[PBEsol on HSE06 geometries] wurtzite GaN [P63mc], Ge on N's site, charge +1, spin 1, about C3v symmetry, nucleus: Ga with 4 N at 1.92 to 1.96 Å, 4.98 Å from the atom with the most spin, mean of 6 alike: ⁶⁹Ga quadrupole coupling constant = -8.48 MHz, net unpaired spin inside the atomic Voronoi polyhedron = 0.009 electrons
[ωB97X-D3(BJ)] gaseous Se(iPr)2, name: diisopropylselenium: center–ligand internuclear distance R(Se–C) = 1.954 Å, C–Se–C angle = 101 deg
[rev-vdW-DF2//r²SCAN+rVV10] amorphous TiO2 with 4.1 OH/nm², reaction HfCl4 → HfCl4* (between the inhibitors) at a full inhibitor layer of 3-hexyne (bound by hexyne + H* → C6H11*; 2.7 per nm²), 1.46 nm² periodic slab model (remark: not checked against measurements; one patch of a glass that a learned potential made): energy change of reaction from isolated reactants to adsorbed products = -1.59 eV
[DFT-r2SCAN] a-InGaZnO4 at a low density of 4.75 g/cm³, O atom (bonded to 1 In, 1 Ga and 1 Zn; to 2 In, 1 Ga and 1 Zn without the defect; 2.37 Å from the defect) at interstitial H (charge -1; as a hydroxyl; nearest metals In at 2.5 Å, Zn at 2.5 Å, In at 2.8 Å, Ga at 2.9 Å and In at 3.0 Å) (remark: such values missed their lab check; a learned potential made the glass; metals trap two of the electrons, and in HSE06 such forms are almost never as stable as charge +1): ¹⁷O NMR quadrupolar coupling parameter C_Q = 5.15 MHz, quadrupolar asymmetry parameter η_Q = 0.42
[rev-vdW-DF2] NO/NiSi(111), Ni/Si-terminated surface, periodic surface cell of 1.16 square nanometres (remark: not checked against measurements; the surface itself rearranges): integral adsorption energy per adsorbate at 3.5 nm⁻² (negative if bound) = -2.78 eV, integral adsorption energy per adsorbate at 4.3 nm⁻² (negative if bound) = -2.74 eV, integral adsorption energy per adsorbate at 5.2 nm⁻² (negative if bound) = -2.53 eV, integral adsorption energy per adsorbate at 6.9 nm⁻² (negative if bound) = -2.26 eV, integral adsorption energy per adsorbate at 8.6 nm⁻² (negative if bound) = -2.02 eV
[harmonic transition-state theory on optB88-vdW//rev-vdW-DF2] Mo(PF3)6(ads) → Mo(PF3)5(ads) + PF3(ads) on Mo3Si(110) with Si termination (remark: the same calculation in rev-vdW-DF2 missed its lab check on barriers; a ligand is bound by another atom than usual): log10(k_rev/s⁻¹) at 300 °C, per site at unit coverages = -5.0
[a collision-limit estimate on PBE0-D3(BJ)] gas-phase reaction HfI(NMe2)3 → HfI(NMe2)2 + NMe2 (remark: not checked against measurements): maximum possible log10 k∞ at 200 °C, k∞ in s⁻¹ = -22.5, maximum possible log10 k∞ at 300 °C, k∞ in s⁻¹ = -15.0, maximum possible log10 k∞ at 400 °C, k∞ in s⁻¹ = -9.7
[DFT-r2SCAN] amorphous In-Ga-Zn oxide (In:Ga:Zn = 5:1:3), O atom (bonded to 4 In; 3.84 Å from the defect) at interstitial H (charge +1; as a hydroxyl; nearest metals In at 2.5 Å, In at 2.7 Å, Zn at 2.8 Å, In at 2.9 Å and In at 3.0 Å) (remark: such values missed their lab check; a learned potential made the glass): ¹⁷O NMR quadrupolar coupling parameter C_Q = 0.87 MHz, quadrupolar asymmetry parameter η_Q = 0.07
[DFT-r2SCAN] CdTe [No. 216], 30° Shockley partial, Burgers vector 1/6⟨112⟩, line along ⟨110⟩, glide plane (111), core structure: glide set, unreconstructed, dipole array with cores 22 Å apart (remark: not checked against measurements): dislocation core energy per unit length (core radius r_c = b), average of the Cd and Te cores = 0.100 eV/Å, total energy per unit length of dislocation line, E_core + E_el + E_SF, Cd/Te core average = 0.204 eV/Å, pre-logarithmic factor of the dislocation elastic energy = 0.054 eV/Å, ΔV/L, averaged over the Cd and Te cores = 1.4 Å³/Å
[ωB97X-D3(BJ)] gaseous CoF(CO)3⁻, doublet, anion of: tricarbonylfluorocobalt: q_Hirshfeld(Co) = -0.06 e, q_Hirshfeld(F) = -0.46 e, algebraically smallest Hirshfeld charge of an individual carbon monoxide ligand = -0.17 e, highest q_Hirshfeld among the carbonyl ligands = -0.13 e, Hirshfeld spin population ρ_spin(Co) = 1.13, Hirshfeld spin population ρ_spin(F) = 0.06
[RPBE//r²SCAN+rVV10] LaF3 (bulk) [P-3c1], etch reaction LaF3(s) + NMe3(g) → LaF3(NMe3)(g) (remark: only r2SCAN+rVV10 has a lab check's verdict): total reaction energy per atom removed = 1.73 eV
[r²SCAN+rVV10] hydrogen-covered GaN(0001), neutral Al atom on Ga's site, fractional H surface coverage 0.75, slab supercell with 1.05 nm² surface area per side (remark: this method missed its lab check): segregation energy from the fifth atomic layer to the top atomic layer (a covered site) (negative if favourable) = 0.59 eV, segregation energy from the fifth atomic layer to the top atomic layer (a threefold site) (negative if favourable) = 0.33 eV, energy of segregation to atomic layer 3 from atomic layer 5 (negative values favor segregation) = 0.01 eV
[DFT-r2SCAN] an extra Ga atom in amorphous Ti42C17N41, relaxed from the largest voids, mean over sites (remark: not checked against measurements; a learned potential made the glass): formation energy with μ_Ga = E(bulk Ga) = 0.82 eV
[PBE0-D3(BJ)] gas-phase reaction HfCl3(OMe) → HfCl3 + OMe (remark: not checked against measurements): bond dissociation enthalpy, ΔH_298 = 491.0 kJ/mol, ΔrS(298 K, 1 bar) = 163 J/(mol K)
[rev-vdW-DF2//r²SCAN+rVV10] β-Si3N4(0001) with 6.0 OH/nm² and 6.0 NH/nm², reaction [C4H12NSi]* + Ru(tmm)(CO)3 → [C4H12NSi]Ru(tmm)(CO)2* + CO (Ru(tmm)(CO)3 = tricarbonyl(trimethylenemethane)ruthenium) at a full inhibitor layer of bis(dimethylamino)dimethylsilane (bound by SiMe2(NMe2)2 + H* → SiC4H12N* + C2H7N; 2.0 per nm²), less one molecule per cell,, 1.50 nm² periodic slab model (remark: not checked against measurements; an unconfirmed saddle; the slab has a lower form): apparent barrier (transition state vs. separated reactants) = 1.71 eV, transition-state energy relative to the adsorbed state = 2.35 eV
[r²SCAN+rVV10] scandium and tantalum co-doped Hf0.5Zr0.5O2, monoclinic P21/c polymorph, 3.12% and 3.12% of cation sites respectively, fully relaxed, single Hf15Zr15ScTaO64 SQS: CN_eff(Ta) = 6.6, mean bond length around Ta = 2.043 Å, CN_eff(O) = 3.4, mean bond length around O = 2.131 Å
[DFT-r2SCAN] hydrogen interstitial defect in a-In-Zn-O, In/Zn = 1/5, q = +1, hydroxyl site: O coordinated by Zn (2.02 Å), Zn (2.03 Å), Zn (2.06 Å), next O 1.87 Å away from H (remark: a learned potential made the glass; this method's wavenumbers just missed their lab check): ω(O-H), harmonic stretch = 3390 cm^-1, O–H bond length = 0.982 Å, H Bader charge = 0.59 e
[r²SCAN on r²SCAN+rVV10 geometries] freestanding (001)-oriented HfO2 thin film 8 cation layers thick, cut from the ferroelectric orthorhombic Pca2_1 phase, polar direction [001], H2O taken up on top and bottom (2 each per 26 Å² cell), faces identified by the polarization of the freshly cut slab (remark: not checked against measurements; the film left that phase as it relaxed, and what it became depends on the search): slab energy in excess of the bulk crystal and free H2O at 0 K, divided by the total area of both surfaces = -0.212 J/m², energy with respect to the bulk monoclinic (P21/c) phase and isolated H2O at 0 K = 18.3 meV per cation
[r²SCAN+rVV10] wz-AlN:Zn,Si with 25% Zn and 25% Si as percentages of all cation sites, fully relaxed, single Al24Zn12Si12N48 SQS: (Z*_11 + Z*_22)/2 of Al, mean, with axis 3 along c = 2.63 e, average Born effective charge of Al along the c axis = 2.76 e, (Z*_11 + Z*_22)/2 of Zn, mean, with axis 3 along c = 1.81 e, average Born effective charge of Zn along the c axis = 1.96 e, (Z*_11 + Z*_22)/2 of Si, mean, with axis 3 along c = 3.14 e, average Born effective charge of Si along the c axis = 3.21 e
[r²SCAN-D4//ωB97X-D3(BJ)] the gas-phase ligand exchange HfF4 + SiH2Cl2 → HfClF3 + SiH2ClF (remark: not checked against measurements): ΔH‡(298 K) relative to separated reactants on the singlet surface = 24.3 kJ/mol
[HSE06 on r²SCAN+rVV10 geometries] single layer of SnS-type SnSe, with +1% strain applied biaxially, polarization flipped uniformly at constant lattice parameters (remark: not checked against measurements; not at this method's own saddle): barrier to polarisation reversal = 72.22 meV per 4-atom cell
[transition-state theory on rev-vdW-DF2//r²SCAN+rVV10] amorphous Ta2O5 with 4.7 OH per nm², reaction O-H* + Ru(tmm)(CO)3 → O-Ru(CO)3(tmm·H)* (Ru(tmm)(CO)3 = tricarbonyl(trimethylenemethane)ruthenium) at a full inhibitor layer of trimethoxy(propyl)silane (bound by Si(nPr)(OMe)3 + H* → SiC5H13O2* + CH4O; 1.6 per nm²), 1.27 nm² cell, gas at 10 Pa (remark: not checked against measurements; a higher saddle may lie on the way; an unconfirmed saddle; one patch of a glass that a learned potential made; the slab has a lower form; with estimated vibrations): activation energy for reaction out of the adsorbed state from the Arrhenius equation at 250 °C = 1.51 eV, log10 of the first-order rate constant for reaction of the adsorbed species, in s⁻¹, at 250 °C = -1.3, log k_b (base 10, backward reaction, s⁻¹) at 250 °C = 1.6, log10 of the gross forward rate per site in s⁻¹ at 250 °C, not corrected for the reverse reaction = -9.8
[DFT-r2SCAN] the 180° domain wall on (100) in tetragonal BaTiO3, at -3% biaxial strain across the polar axis (remark: the same calculation in r2SCAN+rVV10 missed its lab check): domain wall width 2ξ from a tanh fit = 2.2 Å
[optB88-vdW//rev-vdW-DF2] H transfer to the surface (H2O* → OH* + H*) on the Al-terminated RuAl(100) slab with a preadsorbed O layer of 20.5 atoms nm⁻², periodic surface cell of 1.07 square nanometres (remark: not checked against measurements; the surface itself rearranges; an adsorbed state may be short-lived; the layer rearranges into a higher form than its reference, and a lower one may exist; the layer has a lower arrangement that the search missed; may include a further rebuilding of the surface): reaction energy with each species adsorbed separately = -2.07 eV